{"formula": "tetragonal IrPtNi₄Al₆", "sg": "I4mm", "xc": "OFR2", "density of states within about 0.4 eV of the Fermi level [states/eV per atom]": 0.430}
{"formula": "orthorhombic La₈IrRuZn₆", "sg": "Cmmm", "case": "under 3 GPa pressure", "xc": "r²SCAN", "density of states within about 0.4 eV of the Fermi level [states/eV per atom]": 0.693}